Computed values

Q: What does r2SCAN meta-GGA give for Fe4Ir15Mn (P4/mmm)?
A: The shortest Fe–Ir distance is 2.69 angstrom, the Ir–Ir nearest-neighbor distance is 2.69 angstrom and the shortest Mn–Ir distance is 2.69 angstrom.

Task: estimate the r2SCAN meta-GGA result for TiFeGe (P-62m).
Answer: shortest Fe–Ge distance 2.39 angstrom and shortest Ti–Ge distance 2.62 angstrom

Task: estimate the r2SCAN meta-GGA result for B2La3N3 (P2/m).
Answer: shortest B–N distance 1.42 angstrom and shortest La–N distance 2.50 angstrom

Q: What does r²SCAN+rVV10 give for BiSb2Te3Y6 (C2/m)?
A: The shortest Y–Sb distance is 3.03 angstrom, the shortest Y–Bi distance is 3.09 angstrom and the shortest Y–Te distance is 3.10 angstrom.

Q: What does r2SCAN meta-GGA give for Au4In3Sn (I4/mmm)?
A: The shortest Au–In distance is 2.83 angstrom and the shortest Au–Sn distance is 2.83 angstrom.

Q: What does r²SCAN+rVV10 give for C18H20N8O2Pt (P-1)?
A: The shortest O–H distance is 0.97 angstrom, the shortest N–H distance is 1.03 angstrom, the shortest C–H distance is 1.08 angstrom, the shortest C–N distance is 1.16 angstrom, the C–C nearest-neighbor distance is 1.38 angstrom and the shortest Pt–C distance is 1.97 angstrom.

Q: What does r2SCAN meta-GGA give for Au6SnZn8 (R-3)?
A: The shortest Au–Zn distance is 2.54 angstrom and the shortest Au–Sn distance is 2.79 angstrom.

Task: estimate the r2SCAN meta-GGA result for CuNa4O3 (Cc).
Answer: shortest Cu–O distance 1.84 angstrom and shortest Na–O distance 2.21 angstrom